Computed values

cyclo[CH<sub>2</sub>CH<sub>2</sub>CH<sub>2</sub>CH<sub>2</sub>CH<sub>2</sub>] surface species on ruthenium (0001); rev-vdW-DF2 (remark: this method missed its lab check); adsorption energy E<sub>ads</sub> (negative = bound): -0.62 eV; formation energy ΔE<sub>f</sub> with respect to gaseous CH<sub>4</sub> and H<sub>2</sub>: 2.83 eV
propene adsorbed on α-cristobalite SiO2(101) with 4.9 single silanols per nm², coverage 0.61 per nm², intact; rev-vdW-DF2//r²SCAN+rVV10 (remark: the same calculation in r2SCAN+rVV10 missed its lab check); adsorption energy (negative if bound): -0.41 eV
SiH<sub>4</sub> adsorbed on the (10-12) facet of NbSi<sub>2</sub> with Si as the terminating layer; rev-vdW-DF2 (remark: this method missed its lab check; some starts fell apart, so it may be short-lived); adsorption energy E<sub>ads</sub> (negative = bound): -0.85 eV
BF<sub>3</sub> on the fully Si–H terminated Si(110) surface, coverage 0.80 per nm², intact; HSE06-D3//r²SCAN+rVV10 (remark: not checked against measurements); adsorption energy (negative if bound): -0.17 eV
CO on Si-precovered (16.1 nm⁻²), Si-terminated CoSi<sub>2</sub>(111), 1.12 nm² cell; r²SCAN+rVV10//rev-vdW-DF2 (remark: the same calculation in rev-vdW-DF2 missed its lab check on clean surfaces); adsorption energy E<sub>ads</sub> (negative = bound): -0.32 eV; ΔE<sub>ads</sub> relative to the clean surface (positive = weaker adsorption): 1.43 eV
Ta(NMe2)5 adsorbed on a free monolayer of MoS2, with one top S in 16 missing, coverage 0.72 per nm², intact; r²SCAN+rVV10 (remark: not checked against measurements; the gap nearly closes, so it's sensitive to the cell and method); adsorption energy (negative if bound): -0.89 eV
Cu(111) with adsorbed SbH<sub>3</sub> and no other surface species or termination layer, coverage 1.14 per nm², intact; r²SCAN+rVV10 in VASP (remark: this method missed its lab check; at best metastable, as a reacted form is lower in r2SCAN+rVV10); adsorption energy (negative if bound): -0.86 eV
AsH<sub>3</sub> on W(110) bearing a (2×1) half layer of O at threefold sites, coverage 0.88 per nm², intact; r²SCAN+rVV10 (remark: not checked against measurements; at best metastable, as a reacted form is lower in r2SCAN+rVV10); adsorption energy (negative if bound): -0.92 eV
CF<sub>2</sub> on the fully Si–H terminated 4H-SiC(0001) surface, coverage 1.02 per nm², intact; ωB97M-V//r²SCAN+rVV10 (remark: not checked against measurements; at best metastable, as a reacted form is lower in r2SCAN+rVV10); adsorption energy (negative if bound): -0.13 eV
hexafluoroacetylacetone (enol) adsorbed on fluorinated α-Al2O3(0001), with 15.3 bridging F per nm², coverage 0.73 per nm², intact; RPBE-D3//r²SCAN+rVV10 (remark: not checked against measurements); adsorption energy (negative if bound): -0.37 eV
butanal adsorbed on β-Si3N4(0001) with 6.0 F and 6.0 NH per nm², coverage 0.67 per nm², intact; RPBE-D3//r²SCAN+rVV10 (remark: not checked against measurements); adsorption energy (negative if bound): -0.57 eV
iPrOH adsorbed on Mo(110), with half a layer of O in threefold hollows (2×1), coverage 0.89 per nm², intact; r²SCAN+rVV10 (remark: not checked against measurements); adsorption energy (negative if bound): -1.21 eV
adsorption of OH on fluorinated anatase TiO<sub>2</sub>(101) bearing 5.2 terminal and 5.2 bridging F per nm², coverage 0.86 per nm², intact; HSE06-D3//r²SCAN+rVV10 (remark: not checked against measurements); adsorption energy (negative if bound): -0.01 eV
Ti(NMe2)4 adsorbed on bare monoclinic ZrO2(-111), coverage 0.75 per nm², intact; rev-vdW-DF2//r²SCAN+rVV10 (remark: not checked against measurements); adsorption energy (negative if bound): -2.41 eV
Sn(NMe2)4 adsorbed on bare Rh(111), coverage 1.01 per nm², intact; rev-vdW-DF2 (remark: the same calculation in r2SCAN+rVV10 missed its lab check; partly dissociated, with a bond stretched by over 18%; at best metastable, as a reacted form is lower in r2SCAN+rVV10); adsorption energy (negative if bound): -3.86 eV
SiHF<sub>3</sub>(ads) on TiSi<sub>2</sub>(021) (C49 structure, Si termination, a < c < b); r²SCAN+rVV10//rev-vdW-DF2 (remark: the same calculation in rev-vdW-DF2 missed its lab check); adsorption energy E<sub>ads</sub> (negative = bound): -0.23 eV; E<sub>f</sub> [HF(g)/SiH<sub>4</sub>(g)/H<sub>2</sub>(g) reference]: -4.38 eV
H<sub>2</sub> on a Ge(100)-(2×1) slab whose dimer atoms each carry one H, coverage 0.78 per nm², intact; r²SCAN+rVV10 (remark: not checked against measurements); adsorption energy (negative if bound): -0.05 eV
atomic Cl adsorbed on Al-terminated θ-CuAl2(001) precovered with 3.4 CH3CH(CH2)CH3 per nm², 1.46 nm² cell; r²SCAN+rVV10//rev-vdW-DF2 (remark: the same calculation in rev-vdW-DF2 missed its lab check on clean surfaces; the surface itself rearranges); adsorption energy E<sub>ads</sub> (negative = bound): -3.90 eV; ΔE<sub>ads</sub> relative to the clean surface (positive = weaker adsorption): 0.01 eV
CH<sub>3</sub>NH<sub>2</sub> adsorbed on the (110) facet of Mo<sub>3</sub>Si with Si as the terminating layer; optB88-vdW//rev-vdW-DF2 (remark: the same calculation in rev-vdW-DF2 missed its lab check); adsorption energy E<sub>ads</sub> (negative = bound): -1.30 eV; E<sub>f</sub> [CH<sub>4</sub>(g)/NH<sub>3</sub>(g)/H<sub>2</sub>(g) reference]: -0.27 eV
adsorbed N<sub>2</sub> on clean RuAl(110), coverage 1.00 per nm², intact; rev-vdW-DF2 (remark: the same calculation in r2SCAN+rVV10 missed its lab check); adsorption energy (negative if bound): -0.93 eV
MoOCl<sub>4</sub> bound to hydroxylated monoclinic HfO<sub>2</sub>(-111), areal OH densities: terminal 2.3/nm², bridging 2.3/nm², coverage 0.76 per nm², intact; r²SCAN+rVV10 (remark: not checked against measurements; partly dissociated, with a bond stretched by over 18%; a bond of the surface opens); adsorption energy (negative if bound): -2.59 eV
adsorbed AlClI<sub>2</sub> on Al/Ni-terminated NiAl(110); r²SCAN+rVV10//rev-vdW-DF2 (remark: the same calculation in rev-vdW-DF2 missed its lab check; a pose with a barely broken bond is lower; some starts fell apart, so it may be short-lived); adsorption energy E<sub>ads</sub> (negative = bound): -2.09 eV; E<sub>f</sub> (vs. Al(s), HCl(g), HI(g), H<sub>2</sub>(g)): -5.01 eV
COS adsorbed on Si0.5Ge0.5(100)-(2×1), with one H on each dimer atom, coverage 0.82 per nm², intact; r²SCAN+rVV10 (remark: not checked against measurements; one random arrangement of the alloy); adsorption energy (negative if bound): -0.21 eV
clean Ta(110) surface with adsorbed ethanol, coverage 0.81 per nm², intact; vdW-DF2 (remark: the same calculation in r2SCAN+rVV10 missed its lab check; at best metastable, as a reacted form is lower in r2SCAN+rVV10); adsorption energy (negative if bound): -0.75 eV
CH<sub>3</sub>Cl adsorbed on the (10-12) facet of TaSi<sub>2</sub> with Si as the terminating layer; r²SCAN+rVV10//rev-vdW-DF2 (remark: the same calculation in rev-vdW-DF2 missed its lab check); adsorption energy E<sub>ads</sub> (negative = bound): -0.40 eV; E<sub>f</sub> [CH<sub>4</sub>(g)/HCl(g)/H<sub>2</sub>(g) reference]: 0.54 eV
SiMe4 adsorbed on amorphous InGaZnO4 with 6.9 OH per nm², coverage 0.86 per nm², intact; RPBE-D3//r²SCAN+rVV10 (remark: not checked against measurements; one small patch, and a learned potential made the glass; the surface is metastable, as it has a lower form); adsorption energy (negative if bound): -0.64 eV
H<sub>2</sub> adsorbed on the Ir(111) surface with 3.1 preadsorbed acetylacetonate ligands per nm², 1.61 nm² cell, acac: acetylacetonate; RPBE//rev-vdW-DF2 (remark: the same calculation in rev-vdW-DF2 missed its lab check on clean surfaces; an adsorbed state may be short-lived; only a state on top of the layer, and a chemisorbed one may have been missed; it may split as it lands; the layer has a lower arrangement that the search missed; the search may have missed a lower arrangement of the layer); adsorption energy E<sub>ads</sub> (negative = bound): 0.06 eV
benzaldehyde adsorbed on amorphous Si2N2O with 1.7 NH2, 3.4 OH and 3.4 NH per nm², coverage 0.85 per nm², intact; rev-vdW-DF2//r²SCAN+rVV10 (remark: not checked against measurements; one small patch, and a learned potential made the glass; the surface is metastable, as it has a lower form); adsorption energy (negative if bound): -0.80 eV
CO<sub>2</sub>(ads) on Ni(111); r²SCAN+rVV10//rev-vdW-DF2 (remark: the same calculation in rev-vdW-DF2 missed its lab check); adsorption energy E<sub>ads</sub> (negative = bound): -0.22 eV; E<sub>f</sub> [H<sub>2</sub>O(g)/CH<sub>4</sub>(g)/H<sub>2</sub>(g) reference]: 2.10 eV
SiH<sub>4</sub> on GaN(0001) terminated by a 3:1 mix of NH<sub>2</sub> and NH<sub>3</sub> on the top Ga atoms, coverage 0.95 per nm², intact; rev-vdW-DF2//r²SCAN+rVV10 (remark: not checked against measurements; the slab has an unscreened polarization field); adsorption energy (negative if bound): -0.19 eV
Mo(NMe2)4 adsorbed on Co(0001), with a full layer of H in fcc hollows, coverage 1.19 per nm², intact; rev-vdW-DF2 (remark: not checked against measurements); adsorption energy (negative if bound): -1.21 eV
adsorbed CH<sub>3</sub>CHCH<sub>2</sub> on N/Ti-terminated TiN(100); RPBE//rev-vdW-DF2 (remark: the same calculation in rev-vdW-DF2 missed its lab check); adsorption energy E<sub>ads</sub> (negative = bound): 0.24 eV; formation energy ΔE<sub>f</sub> with respect to gaseous CH<sub>4</sub> and H<sub>2</sub>: 3.28 eV